Relaxed structures from a DFT study of interstitial O near the interface of amorphous La2O3 on amorphous SiO2

They can include metastable forms and reference structures, such as a clean host or a free molecule. Learned potentials proposed many of the starting structures, and made any amorphous part.

A periodic cell (La36O125Si35, charge +1, net moment 1 μB), relaxed in r2SCAN:
196
Lattice="11 0 0 0 11 0 0 0 26.0342" pbc="T T T"
Si 1.388 3.864 0.071
La 4.951 10.409 0.051
O 5.724 8.057 0.279
O 0.961 8.168 0.361
La 1.376 0.83 0.479
O 7.442 10.804 0.594
La 8.752 2.945 0.748
O 10.004 0.414 0.808
O 2.76 3.31 0.819
La 10.378 6.384 0.885
O 0.148 3.301 0.955
O 3.072 10.429 1.112
La 2.865 7.035 1.371
O 6.109 3.196 1.526
O 8.807 4.936 2.192
O 5.433 10.491 2.449
La 7.289 8.907 2.465
O 0.98 6.054 2.583
O 9.586 8.302 2.597
O 8.638 1.975 2.835
La 6.483 5.218 2.807
O 4.147 5.713 2.913
O 1.317 0.831 2.965
La 2.715 3.844 3.273
La 10.082 10.962 3.274
La 6.405 1.483 3.379
O 2.786 8.276 3.412
La 3.212 10.579 3.475
O 6.488 7.408 4.042
O 4.011 2.152 4.119
La 9.682 3.847 4.181
La 0.257 7.529 4.203
O 7.973 10.215 4.367
O 6.9 3.822 4.514
O 0.999 3.628 4.818
O 10.143 1.589 5.028
La 4.1 7.099 4.963
O 0.346 9.783 5.021
O 3.568 4.894 5.548
O 10.074 5.758 5.601
La 1.301 1.467 5.71
O 6.229 1.178 5.77
La 5.166 3.258 6.109
O 1.866 7.341 6.086
La 7.543 8.474 6.076
O 3.017 10.684 6.101
La 8.458 0.985 6.418
La 1.459 5.097 6.734
O 5.401 8.148 6.845
La 1.366 9.364 7.078
O 1.739 2.776 7.628
O 8.893 3.016 7.608
O 6.532 4.721 7.614
La 4.998 10.601 7.562
O 7.47 10.28 7.665
O 10.746 0.257 7.824
La 8.933 5.59 7.768
O 9.09 7.947 7.801
O 5.083 1.868 8.312
O 5.337 4.691 8.472
O 10.934 5.105 8.601
O 3.105 9.177 8.672
O 2.754 5.524 8.886
La 10.769 2.556 9.061
La 4.537 7.034 9.091
La 7.104 2.915 9.246
La 9.363 9.853 9.213
La 3.342 3.079 9.341
O 4.987 9.413 9.818
O 8.943 1.393 10.095
O 8.318 4.747 10.065
La 1.108 6.006 10.475
O 0.207 8.856 10.587
O 2.509 1.215 10.73
O 1.174 3.666 10.683
La 2.622 9.868 10.95
O 5.985 6.787 11.14
O 3.095 7.337 11.176
O 8.437 9.853 11.437
O 6.487 2.454 11.572
O 4.095 3.834 11.575
La 6.291 8.96 11.78
La 7.943 5.442 12.114
La 8.516 1.216 12.276
Si 5.349 3.217 12.427
La 1.978 2.603 12.506
O 4.655 10.555 12.488
O 10.569 6.32 12.653
La 10.238 8.824 12.721
La 4.181 6.164 12.817
O 0.009 1.494 13.053
O 1.85 5.095 13.15
O 8.825 3.456 13.223
O 5.956 4.509 13.183
O 1.524 9.788 13.155
O 4.584 2.117 13.404
O 8.1 7.683 13.358
Si 4.671 0.515 13.763
Si 0.502 5.683 13.828
O 5.617 7.786 13.93
O 9.48 10.743 14.05
Si 10.576 0.842 14.489
O 3.295 0.295 14.599
O 6.076 0.323 14.597
Si 7.077 7.789 14.626
Si 2.022 10.272 14.604
Si 9.412 3.561 14.719
O 10.697 4.575 14.712
O 0.92 6.911 14.877
O 0.824 0.152 15.297
O 9.894 2.109 15.294
O 3.47 6.383 15.42
O 2.486 8.948 15.432
O 7.34 9.169 15.445
O 8.22 4.121 15.682
O 7.378 6.604 15.694
Si 2.184 7.404 15.762
Si 6.673 10.549 15.914
O 5.598 4.786 16.175
Si 7.194 5.159 16.374
Si 4.189 5.438 16.599
O 7.773 0.44 16.694
O 5.417 10.277 16.897
O 3.071 4.323 16.955
O 2.038 7.334 17.376
O 0.942 2.907 17.752
O 4.443 6.431 17.851
Si 8.254 1.173 18.049
O 7.559 5.181 17.967
O 9.863 1.357 18.126
O 7.529 2.612 18.194
Si 2.36 3.544 18.186
Si 3.297 7.445 18.416
Si 5.161 9.896 18.443
O 3.883 8.927 18.523
O 3.396 2.385 18.618
Si 10.723 2.571 18.773
O 9.727 3.851 18.926
Si 8.104 3.963 18.892
O 6.505 9.175 19.043
O 4.818 0.24 19.278
O 7.835 0.362 19.373
O 1.971 4.538 19.414
Si 3.744 1.322 19.784
O 2.846 6.952 19.86
Si 7.586 9.916 20.01
O 0.337 2.189 20.234
O 9.033 9.21 20.24
O 2.403 0.553 20.258
O 7.575 4.075 20.418
Si 2.511 5.54 20.558
O 4.375 2.184 21.009
Si 1.079 1.015 21.084
O 3.86 4.848 21.118
O 0.332 8.211 21.223
O 0.024 10.806 21.175
Si 10.247 9.407 21.324
O 6.811 10.099 21.413
O 1.486 5.93 21.762
Si 4.385 3.539 21.885
Si 7.44 3.799 21.997
Si 1.335 7.482 22.271
O 2.864 8.086 22.274
O 5.869 3.832 22.422
O 1.622 1.532 22.524
O 8.016 2.34 22.46
O 8.156 4.975 22.823
O 9.541 9.391 22.769
Si 6.311 10.065 22.913
O 4.759 9.67 23.149
O 3.474 3.332 23.214
Si 3.881 8.338 23.484
O 6.399 0.529 23.6
Si 2.447 2.162 23.772
O 4.925 7.16 23.832
O 0.82 7.757 23.779
O 7.177 9.006 23.777
Si 7.59 1.626 23.865
O 9.002 7.101 24.042
Si 8.762 8.677 23.962
Si 8.332 5.637 24.285
O 8.829 0.824 24.559
O 1.342 2.927 24.71
O 3.379 1.3 24.779
O 0.991 10.319 24.773
O 7.042 2.693 24.915
O 3.054 8.623 24.867
O 6.89 5.904 25.021
Si 1.348 8.798 24.971
O 9.253 4.854 25.308
Si 5.548 6.787 25.313
O 9.208 9.281 25.394
La 4.9 3.46 25.661
O 1.412 5.441 25.911
Si 8.87 10.811 25.878
O 4.562 5.732 26.031

A periodic cell (La36O125Si35, charge -1, net moment 1 μB), relaxed in r2SCAN:
196
Lattice="11 0 0 0 11 0 0 0 26.0342" pbc="T T T"
Si 1.339 3.893 0.062
La 4.909 10.416 0.114
O 5.694 8.062 0.267
O 0.932 8.212 0.335
La 1.325 0.855 0.473
O 7.397 10.804 0.566
La 8.705 2.991 0.747
O 9.962 0.419 0.789
O 2.71 3.359 0.822
O 0.1 3.272 0.896
La 10.292 6.477 0.883
O 3.002 10.434 1.095
La 2.784 7.012 1.392
O 6.106 3.301 1.508
O 8.79 5.001 2.127
O 5.375 10.571 2.445
O 0.862 6.109 2.563
O 9.505 8.306 2.569
La 7.237 9.036 2.594
La 6.481 5.392 2.708
O 8.609 2.053 2.802
O 1.246 0.899 2.886
O 4.103 5.708 2.909
La 10.041 0.057 3.277
La 2.756 3.772 3.332
La 6.328 1.603 3.437
O 2.716 8.275 3.377
La 3.114 10.643 3.495
O 3.997 2.019 3.876
O 6.366 7.489 4.057
La 9.653 3.904 4.17
La 0.168 7.569 4.213
O 7.029 4.114 4.426
O 7.884 10.352 4.394
O 1.034 3.632 4.866
La 4.012 7.146 4.945
O 0.287 9.845 4.918
O 10.072 1.673 5.034
O 3.671 4.879 5.638
O 10.084 5.748 5.623
O 6.337 1.631 5.76
La 1.19 1.484 5.856
O 1.806 7.333 6.044
O 2.887 10.747 6.02
La 5.623 3.786 6.289
La 7.291 8.348 6.284
La 8.402 0.906 6.411
La 1.469 5.11 6.75
O 5.028 8.447 6.781
La 1.216 9.362 7.068
O 6.614 6.187 7.25
O 8.611 3.085 7.569
La 4.721 10.557 7.709
O 10.614 0.291 7.759
O 1.566 2.81 7.752
La 8.883 5.633 7.772
O 9.16 8.026 7.758
O 7.354 10.286 7.769
O 5.032 1.902 8.36
O 10.978 5.184 8.629
O 5.444 4.183 8.684
O 2.687 9.83 8.687
O 2.854 5.562 8.859
La 4.875 6.796 8.954
La 10.648 2.764 9.16
La 9.358 9.857 9.213
La 7.123 2.652 9.362
La 3.27 3.113 9.397
O 5.125 9.097 9.798
O 8.465 4.497 10.081
O 9.018 1.309 10.188
La 1.167 6.114 10.45
O 0.154 8.594 10.597
O 1.172 3.685 10.735
O 2.659 1.236 10.888
La 2.795 9.803 10.908
O 6.122 6.579 11.103
O 3.145 7.313 11.246
O 8.498 9.801 11.486
O 4.151 3.791 11.647
O 6.539 2.356 11.684
La 6.341 8.844 11.669
La 8.011 5.318 12.085
La 8.557 1.091 12.369
O 4.827 10.544 12.442
Si 5.398 3.164 12.497
La 2.014 2.561 12.554
O 10.646 6.222 12.666
La 10.293 8.721 12.714
La 4.235 6.093 12.788
O 0.031 1.428 13.086
O 1.559 9.733 13.145
O 6.036 4.444 13.244
O 1.942 5.028 13.247
O 8.877 3.364 13.266
O 8.177 7.559 13.369
O 4.625 2.076 13.481
Si 4.767 0.462 13.739
Si 0.566 5.604 13.852
O 5.666 7.715 13.904
O 9.562 10.649 14.14
Si 10.647 0.773 14.527
O 3.404 0.167 14.571
O 6.168 0.294 14.599
Si 7.122 7.713 14.593
Si 2.087 10.207 14.577
Si 9.47 3.488 14.749
O 10.753 4.502 14.746
O 0.944 6.847 14.907
O 0.939 0.131 15.308
O 9.956 2.041 15.345
O 3.52 6.342 15.43
O 2.521 8.888 15.435
O 7.379 9.095 15.428
O 8.276 4.063 15.712
O 7.394 6.551 15.702
Si 2.221 7.347 15.758
Si 6.734 10.482 15.895
O 5.633 4.716 16.197
Si 7.23 5.104 16.366
Si 4.229 5.392 16.598
O 7.83 0.36 16.706
O 5.466 10.232 16.876
O 3.099 4.285 16.956
O 2.072 7.279 17.377
O 0.961 2.872 17.743
O 4.478 6.378 17.862
Si 8.286 1.129 18.043
O 7.588 5.145 17.965
O 9.895 1.306 18.151
O 7.566 2.573 18.168
Si 2.37 3.524 18.182
Si 3.332 7.402 18.407
Si 5.184 9.864 18.416
O 3.912 8.888 18.497
O 3.398 2.367 18.637
Si 10.75 2.535 18.771
O 9.753 3.812 18.919
Si 8.13 3.923 18.878
O 6.522 9.149 19.037
O 4.822 0.211 19.244
O 7.838 0.348 19.376
O 1.956 4.536 19.389
Si 3.758 1.288 19.783
O 2.876 6.932 19.857
Si 7.59 9.901 20.008
O 0.374 2.168 20.23
O 9.039 9.197 20.225
O 2.422 0.515 20.265
O 7.597 4.039 20.397
Si 2.511 5.522 20.544
O 4.4 2.141 21.005
Si 1.1 0.991 21.09
O 3.852 4.802 21.079
O 0.312 8.188 21.211
O 0.037 10.787 21.162
Si 10.243 9.396 21.32
O 6.809 10.091 21.399
O 1.486 5.92 21.745
Si 4.39 3.509 21.868
Si 7.445 3.796 21.982
O 2.844 8.088 22.247
Si 1.324 7.473 22.264
O 5.871 3.832 22.378
O 1.633 1.522 22.521
O 8.023 2.347 22.458
O 9.518 9.406 22.75
O 8.138 4.995 22.789
Si 6.279 10.088 22.893
O 4.726 9.688 23.078
O 3.477 3.322 23.188
O 6.355 0.564 23.543
Si 3.858 8.365 23.459
Si 2.443 2.173 23.778
O 4.904 7.191 23.805
O 0.805 7.759 23.763
O 7.146 9.046 23.768
Si 7.557 1.635 23.858
Si 8.728 8.702 23.946
O 8.953 7.125 23.984
Si 8.296 5.659 24.257
O 8.784 0.809 24.535
O 1.341 2.97 24.677
O 0.961 10.341 24.711
O 3.366 1.319 24.788
O 3.031 8.656 24.832
O 6.996 2.704 24.892
Si 1.327 8.829 24.948
O 6.85 5.922 24.983
O 9.226 4.888 25.272
Si 5.508 6.807 25.295
O 9.187 9.287 25.376
La 4.857 3.472 25.708
O 1.337 5.467 25.901
Si 8.828 10.813 25.872
O 4.514 5.751 25.993

A periodic cell (La36O125Si35), relaxed in r2SCAN:
196
Lattice="11 0 0 0 11 0 0 0 26.0342" pbc="T T T"
Si 1.356 3.9 0.058
La 4.95 10.432 0.09
O 5.707 8.076 0.287
O 0.939 8.234 0.328
La 1.357 0.86 0.461
O 7.431 10.794 0.575
La 8.737 2.996 0.722
O 9.992 0.428 0.783
O 2.735 3.364 0.805
O 0.126 3.287 0.914
La 10.313 6.491 0.855
O 3.045 10.445 1.089
La 2.795 7.061 1.37
O 6.089 3.33 1.495
O 8.808 5.022 2.095
O 5.406 10.617 2.452
La 6.481 5.45 2.603
O 0.878 6.148 2.556
O 9.523 8.35 2.577
La 7.254 9.062 2.62
O 8.616 2.06 2.794
O 1.274 0.905 2.906
O 4.12 5.769 2.908
La 10.059 0.068 3.255
La 2.772 3.838 3.288
La 6.332 1.672 3.406
O 2.708 8.315 3.376
La 3.167 10.658 3.47
O 3.991 2.089 3.944
La 9.658 3.938 4.131
O 6.366 7.511 4.088
La 0.174 7.598 4.204
O 7.025 4.179 4.34
O 7.922 10.312 4.45
O 1.043 3.688 4.815
La 3.996 7.183 4.933
O 0.295 9.888 4.933
O 10.112 1.701 5.019
O 3.635 4.938 5.604
O 10.069 5.759 5.63
La 1.266 1.527 5.709
O 6.432 1.718 5.73
O 2.949 10.742 6.029
O 1.792 7.363 6.068
La 5.625 3.875 6.158
La 7.285 8.316 6.302
La 8.441 0.868 6.375
La 1.459 5.127 6.736
O 5.03 8.437 6.848
La 1.225 9.425 7.061
O 6.547 6.056 7.322
O 8.725 3.03 7.635
O 1.577 2.778 7.682
La 4.726 10.51 7.719
O 10.592 0.264 7.827
La 8.881 5.605 7.791
O 9.079 7.994 7.814
O 7.314 10.314 7.774
O 5.091 2.242 8.217
O 5.293 3.682 8.586
O 10.975 5.15 8.64
O 2.715 9.847 8.7
O 2.882 5.503 8.887
La 4.832 6.88 8.987
La 10.682 2.646 9.09
La 9.339 9.828 9.253
La 7.258 2.588 9.393
La 3.127 3.071 9.446
O 5.128 9.116 9.801
O 8.345 4.508 10.071
O 9.051 1.286 10.247
La 1.148 6.084 10.461
O 0.152 8.598 10.62
O 1.156 3.652 10.743
O 2.619 1.215 10.912
La 2.744 9.784 10.939
O 6.085 6.587 11.099
O 3.137 7.309 11.22
O 8.48 9.794 11.523
O 4.135 3.771 11.622
O 6.514 2.307 11.666
La 6.326 8.845 11.71
La 7.988 5.321 12.11
La 8.547 1.072 12.439
Si 5.379 3.137 12.47
O 4.782 10.522 12.455
La 1.987 2.55 12.604
O 10.622 6.207 12.663
La 4.221 6.077 12.785
La 10.28 8.707 12.75
O 0.025 1.414 13.126
O 6.021 4.42 13.21
O 1.923 5.025 13.218
O 1.534 9.732 13.169
O 8.862 3.358 13.272
O 8.154 7.548 13.376
O 4.599 2.064 13.465
Si 4.742 0.453 13.746
Si 0.552 5.596 13.847
O 5.65 7.692 13.906
O 9.558 10.633 14.171
O 3.381 0.173 14.585
O 6.154 0.291 14.588
Si 10.639 0.76 14.569
Si 7.103 7.705 14.608
Si 2.074 10.199 14.603
O 10.757 4.48 14.737
Si 9.459 3.483 14.758
O 0.935 6.841 14.893
O 0.927 0.116 15.348
O 9.929 2.033 15.359
O 3.505 6.322 15.419
O 2.521 8.872 15.434
O 7.356 9.098 15.419
O 8.27 4.074 15.712
O 7.381 6.552 15.718
Si 2.212 7.332 15.757
Si 6.718 10.486 15.898
O 5.623 4.71 16.186
Si 7.217 5.102 16.379
Si 4.218 5.38 16.596
O 7.818 0.363 16.701
O 5.45 10.239 16.875
O 3.089 4.273 16.952
O 2.062 7.263 17.372
O 0.946 2.879 17.743
O 4.469 6.373 17.851
Si 8.275 1.126 18.045
O 7.569 5.138 17.974
O 9.883 1.307 18.149
O 7.551 2.568 18.173
Si 2.361 3.518 18.184
Si 3.325 7.397 18.401
Si 5.175 9.861 18.416
O 3.903 8.884 18.483
O 3.386 2.357 18.634
Si 10.737 2.536 18.774
O 9.735 3.809 18.931
Si 8.113 3.917 18.888
O 6.514 9.143 19.029
O 4.816 0.204 19.248
O 7.832 0.336 19.374
O 1.96 4.533 19.393
Si 3.753 1.284 19.783
O 2.874 6.933 19.854
Si 7.589 9.886 20.001
O 0.369 2.17 20.229
O 9.039 9.184 20.215
O 2.419 0.512 20.272
O 7.57 4.034 20.404
Si 2.517 5.521 20.543
O 4.398 2.143 21.002
Si 1.092 0.99 21.086
O 3.867 4.809 21.072
O 0.03 10.787 21.15
O 0.326 8.19 21.205
Si 10.247 9.391 21.306
O 6.813 10.067 21.398
O 1.499 5.92 21.75
Si 4.386 3.51 21.862
Si 7.434 3.796 21.989
Si 1.337 7.475 22.258
O 2.863 8.083 22.252
O 5.862 3.816 22.406
O 1.618 1.521 22.522
O 8.031 2.355 22.466
O 9.524 9.404 22.739
O 8.118 5.005 22.791
Si 6.298 10.075 22.895
O 4.745 9.683 23.103
O 3.457 3.334 23.175
O 6.379 0.55 23.549
Si 3.872 8.357 23.466
Si 2.435 2.177 23.766
O 4.919 7.184 23.824
O 0.815 7.773 23.757
O 7.165 9.036 23.779
Si 7.574 1.63 23.858
Si 8.75 8.699 23.942
O 8.984 7.122 23.989
Si 8.314 5.662 24.256
O 8.806 0.814 24.54
O 1.338 2.969 24.682
O 0.987 10.357 24.708
O 3.372 1.332 24.776
O 3.042 8.65 24.839
O 7.01 2.689 24.905
Si 1.34 8.841 24.936
O 6.884 5.941 25.017
O 9.251 4.878 25.255
Si 5.533 6.818 25.311
O 9.22 9.288 25.369
La 4.867 3.484 25.655
O 1.361 5.476 25.904
Si 8.858 10.811 25.869
O 4.552 5.76 26.029

A periodic cell (La36O125Si35, charge -2), relaxed in r2SCAN:
196
Lattice="11 0 0 0 11 0 0 0 26.0342" pbc="T T T"
Si 1.32 3.89 0.061
La 4.882 10.434 0.123
O 5.657 8.07 0.25
O 0.921 8.216 0.323
La 1.293 0.853 0.488
O 7.371 10.788 0.516
O 9.934 0.404 0.792
La 8.679 2.988 0.756
O 2.686 3.36 0.832
O 0.077 3.259 0.879
La 10.277 6.482 0.885
O 2.973 10.434 1.087
La 2.773 7.005 1.388
O 6.107 3.301 1.508
O 8.792 5.006 2.1
O 5.361 10.605 2.429
O 0.847 6.093 2.547
O 9.471 8.311 2.567
La 7.215 9.083 2.579
La 6.489 5.423 2.674
O 8.592 2.054 2.792
O 1.204 0.876 2.871
O 4.105 5.711 2.878
La 10.008 0.065 3.305
O 2.691 8.28 3.345
La 2.776 3.778 3.36
La 6.318 1.636 3.529
La 3.09 10.656 3.498
O 3.981 1.977 3.801
O 6.362 7.501 3.995
La 9.677 3.916 4.166
La 0.162 7.561 4.216
O 7.061 4.119 4.362
O 7.808 10.442 4.376
O 1.062 3.614 4.88
La 4.017 7.188 4.931
O 0.215 9.821 4.932
O 10.038 1.694 5.044
O 3.732 4.916 5.629
O 10.099 5.75 5.595
La 1.155 1.46 5.919
O 6.282 1.759 5.896
O 1.807 7.327 6.014
O 2.83 10.724 6.001
La 7.335 8.359 6.244
La 5.777 4.018 6.329
La 8.374 0.978 6.462
O 5.082 8.381 6.72
La 1.538 5.096 6.769
O 6.746 6.191 7.122
La 1.178 9.314 7.082
O 8.561 3.163 7.54
O 10.612 0.342 7.741
O 9.264 8.062 7.721
O 7.401 10.256 7.731
O 1.599 2.802 7.769
La 8.95 5.67 7.795
La 4.733 10.499 7.75
O 0.038 5.185 8.613
O 5.409 4.271 8.726
O 2.651 9.768 8.685
O 5.027 1.505 8.846
O 2.858 5.602 8.834
La 4.934 6.673 8.949
La 10.64 2.808 9.193
La 9.365 9.884 9.196
La 6.99 2.682 9.334
La 3.376 3.02 9.381
O 5.138 9.04 9.789
O 8.995 1.327 10.149
O 8.562 4.518 10.098
La 1.214 6.099 10.449
O 0.151 8.602 10.591
O 1.183 3.691 10.745
O 2.583 1.192 10.944
La 2.805 9.803 10.897
O 6.149 6.55 11.13
O 3.153 7.301 11.285
O 8.5 9.804 11.464
La 6.341 8.832 11.641
O 6.582 2.425 11.708
O 4.159 3.782 11.665
La 8.029 5.295 12.076
La 8.557 1.102 12.32
O 4.843 10.539 12.433
Si 5.41 3.178 12.523
La 2.013 2.563 12.554
O 10.659 6.225 12.683
La 10.293 8.722 12.692
La 4.247 6.092 12.805
O 0.013 1.429 13.077
O 1.562 9.706 13.149
O 8.887 3.354 13.282
O 6.025 4.452 13.296
O 1.954 5.03 13.283
O 8.186 7.561 13.37
O 4.649 2.065 13.49
Si 4.775 0.451 13.731
Si 0.571 5.606 13.868
O 5.67 7.731 13.918
O 9.547 10.651 14.139
Si 10.636 0.771 14.516
O 3.41 0.153 14.563
O 6.172 0.274 14.598
Si 7.131 7.713 14.588
Si 2.086 10.202 14.571
Si 9.479 3.481 14.76
O 10.751 4.509 14.767
O 0.944 6.844 14.937
O 0.938 0.133 15.293
O 9.972 2.038 15.361
O 3.529 6.356 15.45
O 2.514 8.896 15.458
O 7.394 9.079 15.454
O 8.28 4.047 15.73
O 7.398 6.54 15.695
Si 2.221 7.354 15.772
Si 6.74 10.469 15.891
O 5.635 4.712 16.219
Si 7.235 5.099 16.363
Si 4.234 5.396 16.607
O 7.826 0.355 16.712
O 5.464 10.226 16.871
O 3.098 4.291 16.961
O 2.075 7.281 17.393
O 0.966 2.863 17.746
O 4.482 6.374 17.88
Si 8.285 1.129 18.041
O 7.595 5.149 17.966
O 9.894 1.301 18.159
O 7.569 2.574 18.167
Si 2.368 3.529 18.183
Si 3.336 7.4 18.417
Si 5.186 9.864 18.408
O 3.917 8.886 18.512
O 3.402 2.381 18.649
Si 10.752 2.531 18.771
O 9.758 3.81 18.919
Si 8.133 3.925 18.873
O 6.526 9.151 19.026
O 4.824 0.214 19.233
O 7.836 0.354 19.38
O 1.94 4.545 19.384
Si 3.762 1.288 19.781
O 2.88 6.929 19.868
Si 7.59 9.902 20
O 0.376 2.169 20.232
O 9.04 9.198 20.207
O 2.424 0.514 20.257
O 7.599 4.037 20.392
Si 2.502 5.519 20.545
O 4.405 2.128 21.011
Si 1.103 0.988 21.087
O 3.836 4.782 21.073
O 0.044 10.781 21.145
O 0.301 8.181 21.201
Si 10.241 9.397 21.307
O 6.806 10.081 21.388
O 1.479 5.919 21.745
Si 4.385 3.499 21.87
Si 7.44 3.797 21.976
O 2.831 8.097 22.235
Si 1.315 7.474 22.26
O 5.866 3.838 22.364
O 1.636 1.513 22.518
O 8.017 2.349 22.453
O 9.508 9.422 22.732
O 8.129 4.999 22.777
Si 6.276 10.081 22.884
O 4.721 9.688 23.056
O 3.474 3.311 23.188
Si 3.846 8.372 23.448
O 6.356 0.557 23.526
O 7.143 9.03 23.748
Si 2.438 2.164 23.783
O 4.885 7.19 23.787
O 0.794 7.766 23.753
Si 7.548 1.634 23.853
O 8.97 7.125 23.938
Si 8.728 8.699 23.926
Si 8.298 5.67 24.243
O 8.781 0.812 24.523
O 1.336 2.966 24.672
O 0.942 10.347 24.697
O 3.361 1.311 24.79
O 3.018 8.669 24.816
O 6.973 2.701 24.881
Si 1.315 8.838 24.942
O 6.861 5.968 24.968
O 9.218 4.892 25.257
Si 5.495 6.813 25.279
O 9.184 9.282 25.354
La 4.836 3.452 25.744
O 1.318 5.462 25.885
Si 8.815 10.807 25.857
O 4.516 5.738 25.967

A periodic cell (La36O125Si35, charge +2), relaxed in HSE06:
196
Lattice="11 0 0 0 11 0 0 0 26.0342" pbc="T T T"
La 4.967 10.448 0.036
Si 1.405 3.877 0.079
O 4.641 5.768 0.07
O 5.76 8.11 0.304
La 1.379 0.857 0.445
O 1.012 8.177 0.35
O 7.461 10.811 0.605
La 8.78 2.98 0.749
O 10.019 0.429 0.835
O 2.773 3.343 0.845
O 0.165 3.273 0.928
La 10.396 6.433 0.864
O 3.094 10.511 1.093
La 2.856 7.031 1.381
O 6.097 3.256 1.555
O 8.834 4.97 2.185
O 5.448 10.594 2.446
La 7.289 8.997 2.458
O 0.963 6.132 2.58
O 9.573 8.363 2.624
La 6.503 5.302 2.734
O 8.628 2.021 2.845
O 1.315 0.837 2.986
O 4.148 5.721 2.957
La 10.089 0.01 3.269
La 2.764 3.856 3.281
La 6.386 1.575 3.372
O 2.812 8.325 3.386
La 3.225 10.613 3.413
O 6.457 7.462 3.983
O 4.062 2.234 4.133
La 9.656 3.893 4.167
La 0.19 7.544 4.202
O 7.965 10.268 4.388
O 6.969 3.982 4.505
O 1.022 3.69 4.809
La 4.077 7.134 4.918
O 10.162 1.641 5.018
O 0.29 9.774 5.069
O 10.03 5.784 5.609
La 1.3 1.546 5.675
O 3.595 4.952 5.65
O 6.259 1.304 5.799
La 7.493 8.472 6.021
O 3.01 10.743 6.036
La 5.33 3.485 6.114
O 1.822 7.378 6.094
La 8.485 0.96 6.376
La 1.432 5.116 6.71
O 5.378 8.116 6.775
La 1.397 9.421 6.995
La 5.029 10.786 7.361
O 8.76 3.027 7.56
O 7.39 10.296 7.589
O 1.556 2.769 7.658
La 8.825 5.576 7.756
O 8.864 7.885 7.823
O 10.674 0.225 7.85
O 6.204 4.942 7.974
O 4.991 2.033 8.231
O 10.918 5.168 8.565
O 3.337 9.258 8.64
La 4.815 6.736 8.829
O 2.882 5.402 8.875
La 10.586 2.579 9.084
La 9.274 9.819 9.149
La 7.034 2.97 9.205
La 3.173 2.977 9.329
O 4.536 9.441 9.451
O 8.765 1.341 10.045
O 8.498 4.617 10.049
La 1.055 5.89 10.391
O 0.193 8.862 10.429
O 1.112 3.624 10.651
O 2.507 1.178 10.766
La 2.337 9.877 10.819
O 6.054 6.661 10.938
O 3.166 7.296 10.936
O 8.378 9.726 11.349
O 6.488 2.678 11.494
O 4.03 3.846 11.535
La 6.253 8.771 11.771
O 3.714 8.213 11.923
La 7.939 5.312 12.057
La 8.259 1.077 12.214
Si 5.305 3.295 12.386
La 1.952 2.59 12.521
O 5.794 10.983 12.478
O 10.625 6.325 12.567
La 10.136 8.773 12.635
O 10.947 1.543 12.826
La 4.137 6.112 12.88
O 1.355 9.652 12.991
O 1.855 5.077 13.123
O 8.708 3.35 13.206
O 5.883 4.58 13.17
O 8.078 7.599 13.317
O 4.613 2.186 13.396
Si 4.96 0.607 13.689
Si 0.502 5.681 13.782
O 5.641 7.685 13.906
O 9.582 10.716 13.939
O 3.469 10.967 13.886
Si 10.642 0.875 14.278
Si 2.079 10.209 14.306
O 10.643 4.561 14.578
Si 7.089 7.764 14.612
Si 9.381 3.516 14.656
O 1.065 0.333 14.945
O 0.927 6.872 14.863
O 5.923 0.54 14.983
O 9.969 2.084 15.18
O 2.474 8.958 15.261
O 7.281 9.242 15.268
O 3.466 6.387 15.419
O 8.237 4.131 15.649
O 7.439 6.652 15.741
Si 2.188 7.435 15.715
Si 6.664 10.532 16.014
O 5.633 4.86 16.189
Si 7.242 5.18 16.383
Si 4.211 5.478 16.62
O 7.841 0.341 16.763
O 3.12 4.345 16.992
O 5.508 10.073 17.032
O 2.063 7.472 17.324
O 1.004 2.885 17.745
O 4.43 6.5 17.847
O 7.618 5.147 17.967
Si 8.326 1.134 18.077
O 9.93 1.337 18.117
O 7.601 2.575 18.212
Si 2.416 3.517 18.196
Si 3.272 7.489 18.426
O 3.458 2.352 18.589
Si 5.207 9.84 18.59
O 3.887 8.935 18.689
Si 10.784 2.552 18.767
O 9.791 3.832 18.911
Si 8.171 3.935 18.896
O 6.529 9.128 19.235
O 4.891 0.244 19.327
O 7.917 0.328 19.398
O 2.011 4.461 19.455
Si 3.807 1.333 19.793
O 2.744 6.92 19.811
Si 7.659 9.917 20.092
O 0.381 2.167 20.23
O 2.471 0.571 20.284
O 9.095 9.194 20.301
O 7.665 4.062 20.428
Si 2.512 5.52 20.56
O 4.418 2.239 20.992
Si 1.138 1.02 21.096
O 3.894 4.9 21.12
O 0.395 8.209 21.245
O 0.103 10.799 21.204
Si 10.32 9.407 21.361
O 6.935 10.218 21.496
O 1.511 5.91 21.783
Si 4.429 3.588 21.871
Si 7.484 3.822 22.007
Si 1.395 7.467 22.278
O 2.934 8.046 22.274
O 5.91 3.889 22.399
O 1.669 1.561 22.532
O 8.014 2.36 22.51
O 8.191 4.997 22.846
O 9.623 9.403 22.81
Si 6.37 10.083 22.957
O 4.822 9.659 23.139
O 3.532 3.362 23.209
Si 3.934 8.337 23.485
O 6.418 0.525 23.699
Si 2.498 2.203 23.766
O 0.894 7.763 23.786
O 7.233 9.002 23.788
Si 7.593 1.653 23.913
O 4.96 7.162 23.878
Si 8.819 8.693 23.981
O 9.068 7.119 24.077
Si 8.371 5.665 24.301
O 8.849 0.876 24.607
O 1.397 2.97 24.706
O 3.416 1.35 24.79
O 1.028 10.33 24.787
O 3.106 8.665 24.858
O 7.037 2.716 24.962
Si 1.404 8.814 24.965
O 6.947 5.963 25.059
O 9.281 4.877 25.329
Si 5.599 6.828 25.353
O 9.24 9.311 25.413
La 4.904 3.495 25.678
Si 8.889 10.834 25.898
O 1.416 5.454 25.951
